According to DFT (PBE), Au5 Cs1 Sn4 [P-3m1, no. 164] has a heat of formation of -0.12 eV per atom.
At the r2SCAN+rVV10 level, B6 Cs2 O12 Pb1 [P-3, no. 147] shows a heat of formation of -2.33 eV per atom.